Calculated properties

trigonal CsTiO6Cl [P312, no. 149]
functional: LDA
mean atomic volume: 14.7 Å^3/atom

RuNi [P4/nmm]
functional: LDA
mean atomic volume: 11.7 Å^3/atom